DFT results

| compound | symmetry | system | functional | density of electronic states g(E) within roughly 0.4 eV on either side of the Fermi level [states/eV per atom] |
|---|---|---|---|---|
| Nb8As3P5 | Pmm2 | Sb substituting for P (site 3 of 5), 20% Sb | PBEsol | 0.331 |